Calculated properties

## Ba6Sb3As (space group No. 14)
r2SCAN+rVV10 results
average Bader volume of Ba: 34.8 Å^3
average Bader volume of Sb: 66.2 Å^3
average Bader volume of As: 49.6 Å^3

## K2TeCl5 (space group Cmcm)
r2SCAN+rVV10 results
average Bader volume of K: 21.5 Å^3
average Bader volume of Te: 22.4 Å^3
average Bader volume of Cl: 34.7 Å^3

## Mg2RuGe (space group P63/mmc)
r²SCAN results
average Bader volume of Mg: 6.7 Å^3
average Bader volume of Ru: 33.6 Å^3
average Bader volume of Ge: 22.9 Å^3

## C5H12BrNO (space group No. 11)
r2SCAN+rVV10 results
average Bader volume of C: 8.1 Å^3
average Bader volume of H: 5.9 Å^3
average Bader volume of O: 14.4 Å^3
average Bader volume of N: 8.7 Å^3
average Bader volume of Br: 43.2 Å^3

## BaMg6In2 (space group No. 123)
r²SCAN results
average Bader volume of Ba: 30.4 Å^3
average Bader volume of Mg: 18.5 Å^3
average Bader volume of In: 49.5 Å^3

## NiTa2O6 (space group P42/mnm)
r2SCAN+U results
average Bader volume of Ni: 8.9 Å^3
average Bader volume of Ta: 8.9 Å^3
average Bader volume of O: 12.5 Å^3

## PO2F (phosphorus dioxide fluoride) (space group No. 19)
r2SCAN+rVV10 results
average Bader volume of P: 2.9 Å^3
average Bader volume of O: 16.0 Å^3
average Bader volume of F: 13.6 Å^3

## Sc8NiSn2 (space group No. 12)
r²SCAN results
average Bader volume of Sc: 15.6 Å^3
average Bader volume of Ni: 34.8 Å^3
average Bader volume of Sn: 41.9 Å^3

## PtB (platinum monoboride) (space group No. 164)
r²SCAN results
average Bader volume of Pt: 17.4 Å^3
average Bader volume of B: 5.8 Å^3

## La3Cu2In3 (space group No. 12)
r²SCAN results
average Bader volume of La: 25.2 Å^3
average Bader volume of Cu: 19.2 Å^3
average Bader volume of In: 31.2 Å^3

## YSc3(BO3)4 (space group No. 2)
r²SCAN results
average Bader volume of Y: 12.1 Å^3
average Bader volume of Sc: 8.5 Å^3
average Bader volume of B: 1.5 Å^3
average Bader volume of O: 13.8 Å^3

## Cs2SrCaI6 (space group No. 225)
r2SCAN+rVV10 results
average Bader volume of Cs: 47.0 Å^3
average Bader volume of Sr: 19.3 Å^3
average Bader volume of Ca: 14.0 Å^3
average Bader volume of I: 58.2 Å^3

## Y2Co3ZnGe4 (space group No. 115)
r²SCAN results
average Bader volume of Y: 15.1 Å^3
average Bader volume of Co: 14.7 Å^3
average Bader volume of Zn: 14.7 Å^3
average Bader volume of Ge: 18.4 Å^3

## YCoAl (space group No. 62)
r²SCAN results
average Bader volume of Y: 16.1 Å^3
average Bader volume of Co: 24.2 Å^3
average Bader volume of Al: 14.8 Å^3

## Sr3Ce2PaN6 (space group C2/m)
r²SCAN results
average Bader volume of Sr: 17.7 Å^3
average Bader volume of Ce: 17.8 Å^3
average Bader volume of Pa: 17.1 Å^3
average Bader volume of N: 16.9 Å^3

## Cu2VO5 (space group No. 58)
r²SCAN results
average Bader volume of Cu: 9.5 Å^3
average Bader volume of V: 7.6 Å^3
average Bader volume of O: 14.3 Å^3

## Ca2ZnPuO6 (space group No. 14)
r2SCAN+U results
average Bader volume of Ca: 11.8 Å^3
average Bader volume of Zn: 8.8 Å^3
average Bader volume of Pu: 13.5 Å^3
average Bader volume of O: 13.5 Å^3

## rutile-type zirconium(IV) oxide (space group No. 136)
r²SCAN results
average Bader volume of Zr: 10.2 Å^3
average Bader volume of O: 14.2 Å^3

## MgFe4As12 (space group Im-3)
r²SCAN results
average Bader volume of Mg: 7.3 Å^3
average Bader volume of Fe: 11.1 Å^3
average Bader volume of As: 19.7 Å^3

## YbBi2O4I (space group P4/mmm)
r²SCAN results
average Bader volume of Yb: 12.2 Å^3
average Bader volume of Bi: 20.3 Å^3
average Bader volume of O: 13.3 Å^3
average Bader volume of I: 39.8 Å^3

## Pd2Br6Cl (space group No. 15)
r2SCAN+rVV10 results
average Bader volume of Pd: 15.5 Å^3
average Bader volume of Br: 31.4 Å^3
average Bader volume of Cl: 28.3 Å^3

## Ba3SnTa2O9 (space group No. 164)
r²SCAN results
average Bader volume of Ba: 23.4 Å^3
average Bader volume of Sn: 17.3 Å^3
average Bader volume of Ta: 9.1 Å^3
average Bader volume of O: 14.0 Å^3

## ScMn6Sn2Ge4 (space group P6/mmm)
r²SCAN results
average Bader volume of Sc: 11.1 Å^3
average Bader volume of Mn: 12.2 Å^3
average Bader volume of Sn: 19.7 Å^3
average Bader volume of Ge: 19.1 Å^3

## Ba2GaAsTe5 (space group No. 62)
r2SCAN+rVV10 results
average Bader volume of Ba: 28.9 Å^3
average Bader volume of Ga: 17.0 Å^3
average Bader volume of As: 23.8 Å^3
average Bader volume of Te: 43.1 Å^3